## Pb2TiRuO6 (space group P4/mmm)
SevenNet-0 (machine-learned potential) results
remark: without LO-TO splitting
highest zone-center phonon: 667 cm⁻¹